Calculated properties

Calculations on Si5Ge3 (space group P1) with LDA (remark: doubtful: it includes the strain energy of another functional's geometry) yield an E_f of 0.14 eV per atom.
Calculations on RuNb3N4 (space group P-3m1, no. 164) with PET-MAD-S 1.6 (machine-learned potential) yield an E_f of -0.86 eV per atom.